First-principles data

- F solute at an asymmetric (10 6̄ 4̄ 1)/(8 6̄ 2̄ 9̄) boundary (θ = 70°) in HCP Ru, lowest-lying configuration found, 1.99 solute atoms nm⁻²: RPBE (remark: not checked against measurements; the solute changed the boundary's structure) average segregation energy per solute atom (reference: most stable site in bulk Ru, negative if bound) -3.04 eV